At the PBEsol level, a (100)-oriented surface of AlCrMn in I4mm (4.2 Å film) (remark: doubtful: the cell's symmetry or starting geometry may have kept it from a lower structure) shows a mean nearest-neighbour (NN) spacing of 2.289 angstrom, a slab thickness d between the centres of the outermost atoms of 3.380 angstrom and a minimum nearest-neighbour distance of 1.883 angstrom.
According to PET-MAD-S 1.6 (machine-learned potential), Al3As2InP2 in Cm has a Debye temperature from elastic constants of 376.7 K.
According to PBEsol, Va_P⁰ (7-fold site) in Ni12P7U2 in P-6 (42-atom cell) has a degree of spin polarisation around EF of 28.70 % and a maximum site-projected spin moment of 1.503 Bohr magnetons.
At the PBEsol level, Va_Hf⁰ (site 1 of 5) in C3Hf5N3Zr in P3m1 (36-atom cell, from the pure elements) shows a formation enthalpy of 6.2 eV.
According to r2SCAN, IrNb2Rh in P4/mmm has a density of states N(E) averaged over approximately EF ± 0.4 eV of 0.788 states/eV per atom.
At the HSE06 level, Al5As3In2P4 in R3m shows a calculated widest band gap in the vicinity of the Fermi level of 1.389 eV and a calculated energy gap between occupied and unoccupied states of 1.389 eV.
At the PET-OMAD-S (machine-learned potential) level, As2Ga3In3N3P in P1 shows a bulk modulus B of 87 GPa.
According to r2SCAN, Bi6O8ICl in I4/mmm has a formation energy from the elements of -1.3 eV/atom.
According to PBEsol+DMFT, Fe2MnNZn in P4/mmm has a calculated band gap Eg of 0.0 eV.
At the r2SCAN level, the (100) surface of LaRhNiAl2 in P4/nmm (8.5 Å film) shows a density of states N(E) averaged over approximately EF ± 0.2 eV of 0.739 states/eV per atom.
At the PET-OMat-S (machine-learned potential) level, AuCu2Lu4Pd in Pm shows an arithmetic mean of the Voigt and Reuss shear moduli of 29.90 GPa, a Hill-averaged Young's modulus of 80.42 GPa, a maximum phonon frequency at Γ (simulation cell) of 153.0 cm-1, a ΔH_mix relative to Lu2AuCu (Pmc21) and Lu2PdCu (Pmc21) of -0.066 meV atom⁻¹, a Voigt-Reuss-Hill Poisson ratio ν_VRH of 0.345 and a longitudinal wave velocity of the polycrystalline aggregate of 3.360 km s⁻¹.
According to r2SCAN, Ti_Zr (15-fold site) in MgNZr3 in Cmcm (1 in 18) has a ΔE_sub of 0.4 eV.
At the r2SCAN level, Va_Al⁰ (site 1 of 6) in Al6NbNi3Ta2 in Cm (36-atom cell) (remark: doubtful: a label or description may not fit the structure that was computed) shows a mean outward relaxation of the nearest neighbours around the defect of -0.160 angstrom.
At the SevenNet-0+D3(BJ) (machine-learned potential) level, BInN2 in I-42d shows a mean atomic volume of 10 Å3/atom.
According to HSE06, tribarium tungstate (Ba3WO6) in C2/m has a calculated band gap Eg of 4.1 eV.
According to HSE06, a (10-10)-oriented surface of Br6IrNaRb2 in P-3m1 (6.4 Å film) has a calculated smallest valence-to-conduction band gap at the same k-point of 3.337 eV.
At the PET-OMat-S (machine-learned potential) level, AlGe2Sb in I-42d shows an arithmetic mean of the Voigt and Reuss shear moduli of 31.62 GPa, a Hill-averaged Young's modulus of 78.24 GPa, an elastic tensor component C11 of 79.11 GPa, an elastic tensor component C12 of 35.43 GPa, an elastic tensor component C13 of 33.99 GPa and an elastic tensor component C33 of 81.47 GPa.
At the PBEsol level, a (11-20)-oriented surface of Cs2F6Fe in P-3m1 (12.2 Å film) shows an E_surf of 0.2 J m-2.
At the r2SCAN level, H_O (6-fold site) in Ba3Nb2O9Sr in P-3m1 (1 in 18) shows a lattice constant a of 5.994 angstrom, a lattice parameter c of 7.506 angstrom, a mean distance between the dopant and its 2 nearest neighbours of 2.231 angstrom and an atomic volume change ΔΩ/Ω0 of -0.592 %.
At the mTASK level, Sr2Te5Se in Cmm2 shows an optical absorption threshold at 10 per micron of 2.222 eV, a reflectivity at 589 nm of 31.79 %, a n at 589 nm of 3.542, an imaginary part of the refractive index at 589 nm of 0.379, a n at 193 nm of 1.900 and an imaginary part of the refractive index at 193 nm of 1.540.
At the r2SCAN+SOC level, a (11-20)-oriented surface of BaMgPdSr in R3m (11.4 Å film) shows a density of states N(E) averaged over approximately EF ± 0.2 eV of 0.659 states/eV per atom.
At the HSE06 level, a (110)-oriented surface of Ni4Zn in I4/m (3.9 Å film) shows a calculated band gap Eg of 0.0 eV.
According to r2SCAN+rVV10, vanadium incorporated on the nickel sublattice in L10 NiPt in P4/mmm (1 in 16) (remark: doubtful) has a density of states N(E) averaged over approximately EF ± 0.4 eV of 1.012 states/eV per atom, a degree of spin polarisation around EF of -57.77 %, a net μ_spin per cell of 17.4 Bohr magnetons and a maximum site-projected spin moment of 1.051 Bohr magnetons.
At the Hartree-Fock level, CdMgO5Zn3 in P1 shows a median energy of optical transitions of 19.59 eV.